We ran PBE0-D3(BJ) on gaseous SnMe3Et and found that its shortest Sn-C bond length (center to ligand) is 2.151 angstrom, its d<sub>max</sub>(Sn-C), center to ligand is 2.159 angstrom, its q<sub>IAO</sub> of the central Sn is 1.17 e and its atoms-in-molecules (AIM) charge of the central Sn atom is 1.59 e. When a single lutetium adatom on the lutetium/silicon-terminated (001) face of CrB-structured LuSi (ideal cut) is calculated with GGA-PBEsol (remark: not checked against measurements; this ideal face wouldn't be stable in equilibrium), the effective formation energy, measured from the perfectly stoichiometric bulk crystal at 300 °C is 1.52 eV. When the gas-phase protolysis Ru(C2H5)Cp(CO)2 + CH3OH → Ru(CH3O)Cp(CO)2 + C2H6 is calculated with PBE0-D3(BJ)//ωB97X-D3(BJ) (remark: the same calculation in ωB97M-V missed its lab check on activation energies), the H(TS) − H(separated reactants) at 298 K on the singlet (S = 0) surface is 197.0 kJ mol⁻¹. When the formation of RhHClI(CO) from RhCl(CO) and HI by gas-phase oxidative addition is calculated with ωB97M-V//ωB97X-D3(BJ) (remark: this method missed its lab check on activation energies; part of the path wasn't followed, so the barrier may be higher), the transition-state enthalpy at 298 K (relative to the separated reactants, triplet path) is -13.2 kJ/mol. We ran RPBE on Ti substituting for Al at the Σ3 (111)[1-10] symmetric tilt grain boundary in CsCl-type IrAl (one solute atom per 0.62 nm²) (remark: not checked against measurements) and found that its min E<sub>seg</sub> vs. substitutional solute in bulk IrAl (E<sub>seg</sub> < 0: segregation favored) is -0.84 eV. We ran r²SCAN on an O vacancy in a stack of orthorhombic Hf0.5Zr0.5O2 between W(001) electrodes with 6.0 more O per nm² (4.6 Å from the electrode's outer plane at interface 1, in the orthorhombic Hf0.5Zr0.5O2, at a site bonded to 2 Hf + 1 Zr, 7.5×10¹³ per cm²) (remark: one site in one model; not checked against measurements) and found that its E<sub>form</sub> (E<sub>F</sub> = electrode Fermi level, μ referenced to molecular O<sub>2</sub>) is 5.81 eV, its energy cost of moving oxygen from this site to an interstitial site deep in the electrode (negative when favourable) is 5.70 eV and its segregation energy of this site's O to the nearer interface (negative = segregation favored) is 1.63 eV. When Cu substituting for W at the (211) twin boundary in C11b WSi<sub>2</sub> (substituting on the most compressed W site, one solute atom per 0.85 nm²) is calculated with r²SCAN (remark: not checked against measurements), the segregation energy from substitutional solution in the WSi<sub>2</sub> bulk (negative when the solute is bound) is -0.63 eV. When a V_O filled by two H in amorphous Ga<sub>2</sub>O<sub>3</sub> (mean over sites) is calculated with HISS + transition-state theory with r2SCAN prefactors (remark: a learned potential made the glass; not checked against measurements), the lg of the lowest-barrier 2 metal–H → H<sub>2</sub> rate in s⁻¹, 0 charge state, 100 °C is -8.0, the lg of the lowest-barrier 2 metal–H → H<sub>2</sub> rate in s⁻¹, 0 charge state, 250 °C is -2.0 and the lg of the lowest-barrier 2 metal–H → H<sub>2</sub> rate in s⁻¹, 0 charge state, 400 °C is 1.4.